non-crystalline InGaZnO4 formed by cooling at 270 kelvin per picosecond, O atom (bonded to 2 In, 1 Ga and 1 Zn; 3.68 Å from the defect) at an O vacancy (charge +2; the missing O was bonded to 1 In and 2 Ga; nearest metals Ga at 1.6 Å, Ga at 2.1 Å, In at 2.3 Å, In at 3.3 Å and Zn at 3.6 Å) | LAK on r2SCAN geometries (remark: such values missed their lab check; a learned potential made the glass; includes a lasting rearrangement of the glass) | quadrupole coupling C_Q of ¹⁷O: 2.00 MHz